Calculated properties

| crystal | system | functional | remark | forward activation barrier from the adsorbed reactant [eV] |
|---|---|---|---|---|
| the reaction Ru(Me-amd)(CO)* → Ru(Me-amd)* + CO* on Ru(0001) | Me-amd: N,N'-dimethylacetamidinate | r²SCAN+rVV10//rev-vdW-DF2 | the same calculation in rev-vdW-DF2 missed its lab check; close to its periodic image, so may depend on the cell's size | 0.25 |
| the reaction C2H5* → CH3* + CH2* on Mo(321) | - | optB88-vdW//rev-vdW-DF2 | the same calculation in rev-vdW-DF2 missed its lab check | 1.42 |